## BH3* + Br* → BH2* + HBr* on Mo(110) predosed to 6.2 Br per nm², 1.12 nm² cell
rev-vdW-DF2 results
remark: not checked against measurements
reaction energy (each species adsorbed separately): 1.93 eV